Simulation summary

[DD-RSH-CAM] alpha-aluminum oxide, interstitial Ti (remark: a lower state may be missing; the guest may have taken a host atom's site; a further charge may be stable; this method missed its lab check): most positive thermodynamically stable charge state = 4 e
[r²SCAN with HSE06 band edges] Ta3N5 (tantalum(V) nitride) (space group #63), interstitial Li (remark: a lower state may be missing): most positive thermodynamically stable charge state = 1 e, minimum stable charge state = 0.00 e
[DD-RSH-CAM] ordered In0.125Al0.875N (space group #8), Fe substitutional on Al, an ordered alloy, on the 2a site with 4 N neighbours at a mean 1.91 Å (remark: this method missed its lab check): most positive thermodynamically stable charge state = 1 e, minimum stable charge state = -1 e
[DD-RSH-CAM] wurtzite CdS (space group P63mc), Cr on Cd's site (remark: this method missed its lab check): most positive thermodynamically stable charge state = 1 e, minimum stable charge state = 0.00 e
[r²SCAN with HSE06 band edges] CuAu-ordered GaAlAs2 (space group P-4m2), Zn on Ga's site, an ordered alloy (remark: this method missed its lab check): most positive thermodynamically stable charge state = 0.00 e, minimum stable charge state = -1 e
[r²SCAN with HSE06 band edges] alpha-silicon nitride (space group #159), Y substitutional on Si, on the 6c site with 4 N neighbours at a mean 1.74 Å (remark: a charge may not be stable; the carriers may be the host's own; this method missed its lab check): most positive thermodynamically stable charge state = 3 e
[DD-RSH-CAM] wurtzite InN (space group P63mc), interstitial H (remark: this method missed its lab check): most positive thermodynamically stable charge state = 1 e, minimum stable charge state = 0.00 e
[DD-RSH-CAM] zinc-blende GeSi (space group F-43m), interstitial Cu (remark: a lower state may be missing; this method missed its lab check): most positive thermodynamically stable charge state = 1 e, minimum stable charge state = 0.00 e
[hybrid DFT (HSE06)] ferroelectric lithium tantalate, Ti substitutional on Li (remark: this method missed its lab check): most positive thermodynamically stable charge state = 3 e, minimum stable charge state = -1 e
[r²SCAN with HSE06 band edges] ScAl7N8 (space group Cm), Zn on Al's site, an ordered alloy, on the 2a site with 4 N neighbours at a mean 1.91 Å (remark: a further charge may be stable; this method missed its lab check): most positive thermodynamically stable charge state = 0.00 e, minimum stable charge state = -1 e
[DD-RSH-CAM] tetragonal zirconium dioxide, Sr substitutional on Zr (remark: a further charge may be stable): most positive thermodynamically stable charge state = 0.00 e, minimum stable charge state = -2 e
[r²SCAN with HSE06 band edges] anatase TiO2 (space group I41/amd), interstitial Pt (remark: a lower state may be missing; the carriers may be the host's own; a charge may not be stable; a further charge may be stable): most positive thermodynamically stable charge state = 5 e